Compound, Symmetry, System, Functional, Remark, ⁹¹Zr isotropic hyperfine coupling constant [MHz]
ordered Hf0.5Zr0.5O2, "Pc, no. 7", "F-F pair (F_O–F_O), polar orthorhombic phase, Hf and Zr in alternate (001) planes, charge +1, spin 1/2, on the O site with 1 Hf and 2 Zr at a mean 2.11 Å and the O site with 2 Hf and 1 Zr at a mean 2.11 Å, about C1 symmetry, nucleus: Zr with 5 O at 2.13 to 2.22 Å and 2 F at 2.18 to 2.33 Å, with the most spin", DD-PBE0 on HSE06 geometries, "hardly checked against measurements for such a metal; this charge is never the stable one; much of the isotropic part may be the PAW potential's error; the isotropic part is numerically unsure by about 3 MHz; the orbital term is left out, and may be large; the isotropic part lacks core polarization", 100
monoclinic ZrO2, "P2_1/c, no. 14", "La-N pair (La_Zr–N_O), charge +3, spin 1/2, on the O site with 3 Zr at a mean 2.09 Å, about C1 symmetry, nucleus: Zr with 7 O at 2.04 to 2.44 Å, 3.41 Å from the atom with the most spin", r²SCAN on HSE06 geometries, the isotropic part is numerically unsure by about 3 MHz; the isotropic part lacks core polarization; in a test radical the isotropic part was over 25% off the all-electron value, -7.30
zircon (ZrSiO4), -, "oxygen–silicon divacancy (V_O–V_Si), charge -3, spin 1/2, about Cs symmetry, nucleus: Zr with 7 O at 2.14 to 2.30 Å, with the most spin", PBEsol on HSE06 geometries, "hardly checked against measurements for such a metal; much of the isotropic part may be the PAW potential's error; the isotropic part is numerically unsure by about 3 MHz; the orbital term is left out, and may be large; the isotropic part lacks core polarization", -88.2
m-HfO2, -, "Y-Zr pair (Y_Hf–Zr_Hf), charge +1, spin 1, about C1 symmetry, nucleus: Zr with 7 O at 2.00 to 2.27 Å, part of the defect, 3.65 Å from the atom with the most spin", PBEsol on HSE06 geometries, the isotropic part is numerically unsure by about 3 MHz; the isotropic part lacks core polarization, 0.52
sapphire (Al2O3), -, "Mg-Zr pair (Mg_Al–Zr_Al), charge -1, spin 1/2, about C1 symmetry, nucleus: Zr with 6 O at 1.97 to 2.21 Å, part of the defect and with the most spin", HSE, "hardly checked against measurements for such a metal; much of the isotropic part may be the PAW potential's error; the isotropic part is numerically unsure by about 3 MHz; the orbital term is left out, and may be large; the isotropic part lacks core polarization", 139
2H-AlN, -, "Ti-Zr pair (Ti_Al–Zr_Al), charge +1, spin 1/2, about Cs symmetry, nucleus: Zr with 5 N at 2.03 to 2.87 Å, part of the defect, 3.12 Å from the atom with the most spin", PBEsol on HSE06 geometries, hardly checked against measurements for such a metal; the isotropic part is numerically unsure by about 3 MHz; the isotropic part lacks core polarization, 12.7
quartz (SiO2), "P3_221, no. 154", "Zr-K pair (Zr_Si–K_i), charge 0, spin 1/2, about C1 symmetry, nucleus: Zr with 4 O at 1.98 to 2.03 Å, part of the defect and with the most spin", DD-PBE0 on HSE06 geometries, "hardly checked against measurements for such a metal; this charge is never the stable one; much of the isotropic part may be the PAW potential's error; the isotropic part is numerically unsure by about 3 MHz; the orbital term is left out, and may be large; the isotropic part lacks core polarization", -307